DFT results

crystal & space group & case & theory & remark & result \\
\hline
NbCuAl & P4/nmm, no. 129 & - & r²SCAN & - & mean density of states in a window of roughly ±0.2 eV centred on EF 0.518 states/eV per atom; intraband plasma frequency ωp (isotropic average) 4.606 eV; bare in-plane plasma frequency ωp,ab 5.201 eV; intraband plasma frequency ωp (E ∥ c) 3.087 eV; product of resistivity and electron mean free path, averaged over directions 11.61 10⁻¹⁶ Ω m²; resistivity–mean free path product in the basal plane 9.208 10⁻¹⁶ Ω m² \\
ordered Mg0.5Cd0.25Zn0.25O & Cm, no. 8 & +1% equibiaxial strain in (001) & r²SCAN+D3(BJ)-ATM & without LO-TO splitting & highest phonon wavenumber at q = 0 (without LO–TO splitting) 568 cm⁻¹ \\